Computed values

Task: estimate the r²SCAN+rVV10 result for TlAg2IrCl6 (space group R-3).
Answer: Tl 6s orbital occupancy per atom 1.9, VBM-referenced center of mass of the occupied Tl 6s partial DOS -4.16 eV, Tl 6p orbital occupancy per atom 0.8, Ag 4d orbital occupancy per atom 9.9, VBM-referenced center of mass of the occupied Ag 4d partial DOS -2.17 eV and Ir 5d orbital occupancy per atom 7.4

Task: estimate the DFT-r2SCAN result for Ni6SnS2 (space group I4mm).
Answer: mean Ni Bader volume 11.2 Å3, mean Sn Bader volume 14.7 Å3 and mean S Bader volume 17.9 Å3

Q: What does DFT-r2SCAN give for LuRhF7 (space group P21)?
A: The electron effective mass for density of states calculations is 9.2 m_e, the effective density of states for electrons at room temperature is 7e+20 cm⁻³, the energy of the next same-spin conduction band above the lowest conduction band is 0.00 eV, the energy of the opposite-spin conduction band minimum above the CBM is 1.96 eV, the m_h* is 23 m_e and the hole DOS effective mass is 9.1 m_e.

Task: estimate the DFT-r2SCAN result for Sr2NiPd3Sb4 (space group P-4m2).
Answer: DOS(E_F) (with SOC) 0.46 per eV per atom

Q: What does DFT-r2SCAN give for Y2Ga (space group Pnma)?
A: The Y 4d orbital occupancy per atom is 1.9, the occupied Y 4d band centre relative to E_F is -1.35 eV, the Ga 4s orbital occupancy per atom is 1.2, the occupied Ga 4s band centre relative to E_F is -6.09 eV, the Ga 4p orbital occupancy per atom is 2.6 and the occupied Ga 4p band centre relative to E_F is -1.43 eV.

Q: What does r²SCAN + spin-orbit coupling give for lacunar spinel GaV4S8 (space group F-43m)?
A: The spin magnetization is 0.26 T.
Measurements on it find a saturation moment per atom of 0.062 μB.

Task: estimate the DFT-r2SCAN result for Y4SbPS2 (space group P2/m).
Answer: DOS(E_F) (with SOC) 0.35 per eV per atom

Task: estimate the DFT-r2SCAN result for Ba2Zn3InGa4 (space group P-4m2).
Answer: Ba 5p orbital occupancy per atom 5.9, occupied Ba 5p band centre relative to E_F -13.38 eV, Zn 3d orbital occupancy per atom 10, occupied Zn 3d band centre relative to E_F -7.32 eV, In 5s orbital occupancy per atom 1.1 and occupied In 5s band centre relative to E_F -5.92 eV

Task: estimate the r²SCAN+U result for V2SiO4 (space group Pnma).
Answer: bulk modulus K 143 GPa

Task: estimate the DFT-r2SCAN result for CaPt4B (space group P6/mmm).
Answer: mean Ca Bader volume 13.0 Å3, mean Pt Bader volume 19.5 Å3 and mean B Bader volume 6.1 Å3

Task: estimate the DFT-r2SCAN result for Sr2ZnPN (space group P21/m).
Answer: electron effective mass for density of states calculations 2.3 m_e, effective density of states for electrons at room temperature 8.7e+19 cm⁻³, gap to the next-higher conduction band 0.00 eV, m_h* 0.37 m_e, hole DOS effective mass 0.80 m_e and effective valence band density of states (300 K) 1.8e+19 cm⁻³

Q: What does r²SCAN+rVV10 give for SrBi2O4 (space group R-3m)?
A: The mean Sr Bader volume is 16.8 Å3, the mean Bi Bader volume is 24.9 Å3 and the mean O Bader volume is 16.8 Å3.

Q: What does r²SCAN+rVV10 shifted to the HSE06 gap give for C13H22O (space group P-1)?
A: The energy at which direct absorption first reaches 1 per micrometre is 6.17 eV, the calculated offset of the absorption onset above the band gap is 0.01 eV, the energy at which direct absorption first reaches 10 per micrometre is 6.55 eV, the direct absorption coefficient at 589 nm is 0.00 per μm and the ideal solar cell efficiency for a 0.5 μm thick absorber with direct absorption only is 0.0 %.

Q: What does r²SCAN+U shifted to the HSE06 gap give for CaCr2HfO6 (space group R3)?
A: The energy at which direct absorption first reaches 1 per micrometre is 4.66 eV, the calculated offset of the absorption onset above the band gap is 0.07 eV, the energy at which direct absorption first reaches 10 per micrometre is 4.74 eV, the direct absorption coefficient at 589 nm is 0.00 per μm and the ideal solar cell efficiency for a 0.5 μm thick absorber with direct absorption only is 0.0 %.

Task: estimate the DFT-r2SCAN result for BaTi(AsO4)2 (space group C2/m).
Answer: B/G ratio 1.45, longitudinal wave speed c_L 5.09 km s⁻¹, transverse speed of sound 3.05 km s⁻¹, mean sound velocity v_m 3.38 km s⁻¹, T_D 410 K and minimum lattice thermal conductivity κ_min 1.0 W m⁻¹ K⁻¹

Q: What does DFT-r2SCAN give for La2Ni3ZnAs4 (space group P-4m2)?
A: The C_abs/V of a small sphere in water (400–700 nm) is 15 μm²/μm³ and the C_abs/V of a small sphere in water (700–1350 nm) is 6.5 μm²/μm³.